First-principles data

We ran transition-state theory on r2SCAN+rVV10 on the etch step H2O2(g) → H2O (near the surface, with no covalent bond to it) + O (on the site's own Si and its neighbour H), with the surface's Si-H parted (the first reaction of H2O2 near the Si-Si back bond of (*Si)(*SiH)2SiH) on H-terminated Si(110) (one H per surface Si atom) (simulation box with 1.25 nm² in-plane area) (remark: this method missed its lab check on barriers; another bond may react more easily) and found that its log10 of the forward rate per vacant site (s⁻¹) from the gas at a reactant partial pressure of 1 Torr and 25 °C is -6.1, its log10 of the forward rate per vacant site (s⁻¹) from the gas at a reactant partial pressure of 1 Torr and 250 °C is -2.2, its log10 of the forward rate per vacant site (s⁻¹) from the gas at a reactant partial pressure of 1 Torr and 600 °C is 0.2, its log10 of the forward rate constant (s⁻¹) at 25 °C, starting from the adsorbed reactant is -0.2 and its log10 of the forward rate constant (s⁻¹) at 250 °C, starting from the adsorbed reactant is 4.9. When the etch step (*O)Si(OH)3 + H2O(g) → *OH + Si(OH)4(g) (H2O breaking the last Si-O back bond, with a neighbouring group of the surface as the proton's relay; once the site has reacted with 2 H2O) on amorphous Si₂N₂O with 1.7 × 10¹⁴ NH₂/cm², 3.4 × 10¹⁴ OH/cm² and 3.4 × 10¹⁴ NH/cm² (scission of the 1.62 Å bond at the Si with starting Si-O bonds of 1.62, 1.62, 1.63 and 1.63 Å, in-plane cell area 1.18 nm²) is calculated with transition-state theory on r2SCAN+rVV10 (remark: this method missed its lab check on barriers; its edge-sharing tetrahedra may be unusually reactive; one patch of a glass that a learned potential made; one site of one small amorphous model; the products lie above the transition state; the surface is metastable, as it has a lower form), the log10 of the forward rate per vacant site (s⁻¹) from the gas at a reactant partial pressure of 1 Torr and 25 °C is -12.6, the log10 of the forward rate per vacant site (s⁻¹) from the gas at a reactant partial pressure of 1 Torr and 250 °C is -6.2, the log10 of the forward rate per vacant site (s⁻¹) from the gas at a reactant partial pressure of 1 Torr and 600 °C is -2.8, the log10 of the forward rate constant (s⁻¹) at 25 °C, starting from the adsorbed reactant is -10.6, the log10 of the forward rate constant (s⁻¹) at 250 °C, starting from the adsorbed reactant is -0.7 and the log10 of the forward rate constant (s⁻¹) at 600 °C, starting from the adsorbed reactant is 4.5.